Compound & Symmetry & Case & Theory & Remark & Lattice strain Δd/d0 of the (001) planes [%] \\
\hline
PdCu4 & P42/m & biaxial ε∥ = +1.2%, (001) plane & DFT (r2SCAN) & - & -1.718 \\
TiNi2Pt & P4/mmm & biaxial ε∥ = +1.5%, (001) plane & DFT (r2SCAN) & - & -1.575 \\
Zr4Co3NiSi4 & I-42m & +1% biaxial strain in the (001) plane & DFT (PBEsol) & - & -0.782 \\
BeGa2Te4 & I-4 & biaxial ε∥ = +1%, (001) plane & hybrid DFT (HSE06) & - & -0.801 \\
Sc4Au3Cu & P4/mmm & biaxial ε∥ = -0.75%, (001) plane & DFT (r2SCAN) & - & 0.774 \\
EuCo4P3 & P4/mmm & biaxial ε∥ = +2%, (001) plane & DFT (PBEsol) & - & -3.375 \\
Pd6SbTe2 & I4mm & biaxial ε∥ = +0.5%, (001) plane & DFT (r2SCAN) & - & -0.607 \\
CrCo7 & P4/mmm & biaxial ε∥ = +3%, (001) plane & DFT (PBEsol) & doubtful & -3.401 \\
Al3Mo2Cu & P4/mmm & biaxial ε∥ = +1%, (001) plane & DFT (r2SCAN) & - & -0.641 \\
Ir3Si & I4/mcm & biaxial ε∥ = +4.5%, (001) plane & DFT (r2SCAN) & - & -4.139 \\
Fe2CrCSn & P4/mmm & biaxial ε∥ = +2%, (001) plane & DFT (PBEsol) & - & -0.855 \\
CdZnGeSe4 & I-4 & biaxial ε∥ = -1.5%, (001) plane & hybrid DFT (HSE06) & - & 1.537 \\
Ba2NiPtRu2Ge4 & P-4m2 & biaxial ε∥ = +2.25%, (001) plane & DFT (r2SCAN) & - & -3.472 \\
RuTiTaO6 & P42nm & biaxial ε∥ = -1.5%, (001) plane & DFT (r2SCAN) & - & 1.685 \\
Pt5CuP & P4/mmm & biaxial ε∥ = -1.5%, (001) plane & DFT (r2SCAN) & - & 1.674 \\
Cd4ZnSe5 & I-4 & -2.4% biaxial strain in the (001) plane & hybrid DFT (HSE06) & - & 3.169 \\